First-principles data

PdNiSi in P4/nmm, no. 129
functional: SevenNet-0 (machine-learned potential)
remark: without LO-TO splitting
top zone-centre optical mode: 398 cm⁻¹